Calculated properties

r2SCAN run on VFeNi2 (No. 123) finished: formation energy per atom = -0.15 eV atom⁻¹
r2SCAN+rVV10 run on LaBeCl5 (P-1) finished: density = 3.06 g/cc, crystal binding energy relative to isolated atoms = 4.41 eV atom⁻¹